Simulation summary

formula & space group & system & method & remark & overall reaction energy per atom removed [eV] \\
\hline
bare amorphous Al$_{2}$O$_{3}$ surface & - & reaction Al* + 3 CH3OH(g) → Al vacancy holding 3 H + Al(OCH3)3(g) at a top Al atom (originally bonded to 3 O), 1.11 nm² surface cell & rev-vdW-DF2//r2SCAN+rVV10 & r2SCAN+rVV10 missed its lab check on which materials etch; one patch of a glass that a learned potential made & -1.12 \\
bulk crystalline AlF$_{3}$ & R-3c & etch reaction AlF3(s) + 3 HCl(g) → AlCl3(g) + 3 HF(g) & r2SCAN+rVV10 & - & 4.10 \\
HfF$_{4}$(100) slab & - & reaction Hf* + 4 F* + 2 Al(CH3)3(g) → Hf vacancy + HfF2(CH3)2(g) + 2 AlF(CH3)2(g) at a top Hf atom (originally bonded to 6 F), 1.52 nm² surface cell & rev-vdW-DF2//r2SCAN+rVV10 & r2SCAN+rVV10 missed its lab check on which materials etch & 3.06 \\
bulk crystalline LaF$_{3}$ & P-3c1 & etch reaction LaF3(s) + CH3OH(g) → LaF2(OCH3)(g) + HF(g) & HSE06-D3(BJ)//r2SCAN+rVV10 & only r2SCAN+rVV10 has a lab check's verdict & 5.00 \\
amorphous HfO$_{2}$ film surface carrying 6.7 fluorine atoms per nm² & - & reaction Hf* + 4 F* + Sn(acac)2(g) → Hf vacancy + HfF3(acac)(g) + SnF(acac)(g) at a top Hf atom (originally bonded to 5 F and 1 O), 1.19 nm² surface cell & HSE06-D3(BJ)//r2SCAN+rVV10 & r2SCAN+rVV10 missed its lab check on which materials etch; one patch of a glass that a learned potential made; the surface is metastable, as it has a lower form & 3.46 \\
a-HfF$_{4}$ & - & reaction Hf* + 4 F* + 3 H2(g) → Hf vacancy + HfH3F(g) + 3 HF(g) at a top Hf atom (originally bonded to 6 F), 1.39 nm² surface cell & r2SCAN+rVV10 & this method missed its lab check on which materials etch; one site of one small amorphous model & 9.99 \\